orthorhombic Y$_{2}$GeSb (001) surface (space group Cmcm), film thickness 4.1 Å by DFT-LDA -> calculated smallest direct gap 0.586 eV
Sc2GaAlN4 (space group I-4) by r2SCAN meta-GGA -> lattice constant a 4.691 Å, lattice constant c 9.151 Å
tetragonal CaYPt$_{2}$ (space group P4/mmm), neutral calcium-on-yttrium antisite (CaY), relative to the pure elements, supercell of 32 atoms by r2SCAN+SOC (remark: doubtful: it includes the strain energy of another functional's geometry) -> formation energy 0.9 eV
Cu2AgNi3O6 (space group C2/m) by r2SCAN meta-GGA -> density 6.598 g/cm³, mean distance to the nearest neighbour 1.878 Å, lattice constant a 5.064 Å, lattice constant b 8.705 Å, lattice constant c 6.000 Å, β of the conventional cell 105.2 °
monoclinic MgZn$_{2}$O$_{3}$ (space group Pm), neutral magnesium monovacancy (VMg) (site 2 of 2), relative to the pure elements, supercell of 24 atoms by DFT (PBEsol) -> formation energy 8.0 eV
orthorhombic gersdorffite (NiAsS), (010) slab, film thickness 16.8 Å by r2SCAN meta-GGA -> mean distance to the nearest neighbour 2.293 Å, distance between the film's outermost nuclei 15.57 Å, shortest distance between two atoms 2.245 Å
tetragonal Ru$_{4}$Ir$_{4}$Ni (100) surface (space group I4/mmm), film thickness 8.0 Å by r2SCAN+rVV10 -> density of states within about 0.2 eV of the Fermi level 1.241 states/eV per atom
SrMg5 (space group P6/mmm) by r2SCAN meta-GGA -> density of states within about 0.4 eV of the Fermi level 0.545 states/eV per atom
Ni7Cu2 (space group P-62m) by DFT (PBEsol) -> volume 11 Å³/atom
cadmoselite (CdSe), carbon substituting for selenium (CSe), 1 of 18 replaced by r2SCAN meta-GGA -> substitution energy 6.5 eV
tetragonal Pd$_{5}$CuAs (space group P4/mmm), neutral palladium monovacancy (VPd) (11-fold site), relative to the pure elements, supercell of 28 atoms by AM05 (remark: doubtful: it includes the strain energy of another functional's geometry) -> formation energy 1.4 eV
tetragonal Cu$_{2}$InBi$_{2}$Se$_{2}$O$_{4}$ (space group I4/mmm), iron substituting for bismuth (FeBi), 1 of 8 replaced by r2SCAN+rVV10 -> lattice constant a 3.781 Å, lattice constant c 24.48 Å, mean distance from the doped site to its 4 nearest neighbours 1.837 Å, change in volume per atom -1.505 %
Sc2Pd3Al (space group P-3m1), (10-10) surface, 11.7 Å film by HSE06 hybrid DFT -> density of states within about 0.2 eV of the Fermi level 0.476 states/eV per atom
hexagonal Zr$_{2}$NiAsP (space group P6$_{3}$/mmc) by DFT (PBEsol) -> density of states within about 0.4 eV of the Fermi level 0.263 states/eV per atom
orthorhombic Cr$_{2}$Pd$_{6}$Ni (space group Fmmm) by PET-OMat-S (machine-learned potential) (remark: not the ground state) -> shear modulus (Hill average) 63.45 GPa, Young's modulus (Hill average) 164.8 GPa, Poisson's ratio (Hill average) 0.298, longitudinal speed of sound in a polycrystal 4.629 km/s, transverse speed of sound in a polycrystal 2.482 km/s, elastic Debye temperature 339.6 K
InGaCl$_{6}$, ultrathin sheet by r2SCAN meta-GGA (remark: doubtful: the cell and its end members may not have kept one structure) -> energy of mixing from InCl3 and GaCl3 as such sheets 5.195 meV/atom